Computed values

* MgCoIrGa in #216: r2SCAN Co spin moment magnitude (with SOC) 1.34 μ_B
* Ti6Ga2As in P-62m: r2SCAN EFG Vzz (Ga) 8.53 ×10²¹ V/m², Ga quadrupolar asymmetry parameter ηQ 0.00, Ga NQCC (absolute value) 35.3 MHz, highest Ga NQR frequency 17.6 MHz, EFG Vzz (As) -4.74 ×10²¹ V/m², As quadrupolar asymmetry parameter ηQ 0.00
* HfTaCr4 in #216: r2SCAN optical absorption per unit volume of a small spherical particle in water between 400 and 700 nm 8.5 μm²/μm³, optical absorption per unit volume of a small spherical particle in water between 700 and 1350 nm 2.2 μm²/μm³
* Cu3PSe3S in #8: HSE06 calculated smallest direct band-gap energy Eg,dir 1.26 eV, calculated Eg (with SOC) 1.11 eV